Calculations on YPt2GaAl [I-4m2] with r²SCAN yield a formation energy of -1.11 eV per atom.

Calculations on Ra$_3$Sc$_2$S$_6$ [I4/mmm] with r²SCAN+rVV10 yield an electron density of states mass of 1.7 m_e, an effective density of conduction states at 300 K of 5.6e+19 per cm³, a distance to the next conduction band of 1.34 eV, a hole mass of 0.73 m_e, a hole density of states mass of 1.4 m_e and an effective density of valence states at 300 K of 4.1e+19 per cm³.

Calculations on Mg$_4$PdPtSi$_2$ [P$\bar{6}$m2] with r²SCAN yield an electrons per atom (filled shells, Pd 4d) of 9.4, a band centre from the Fermi level (filled shells, Pd 4d) of -4.60 eV, an electrons per atom (filled shells, Pt 5d) of 9.2, a band centre from the Fermi level (filled shells, Pt 5d) of -4.85 eV, an electrons per atom (filled shells, Si 3p) of 3.7 and a band centre from the Fermi level (filled shells, Si 3p) of -3.87 eV.

With r²SCAN, we obtain for ZrZn$_{12}$ [I4/mmm] a reflectance (450 nm) of 63 %, a reflectance (550 nm) of 59 %, a reflectance (633 nm) of 54 % and a reflectance (650 nm) of 55 %.